Calculated properties

| crystal | symmetry | theory | mean atomic volume [A^3/atom] |
|---|---|---|---|
| PdO2F2 | P-1 | HSE06+D3 | 12.8 |